Simulation summary

[PBEsol] TiPtPd2 (P4/mmm, #123): ΔEf = -0.77 eV atom⁻¹
[LDA] NaLiSnO3 (C2, #5): ΔEf = -1.95 eV atom⁻¹